DFT results

formula; space group; functional; volume [Å³ per atom]
Mg2Sn2STe3; Pmmm; GGA-PBE; 28.5
Ta2Ga3; P4/m; PET-OMat-S (machine-learned potential); 16.5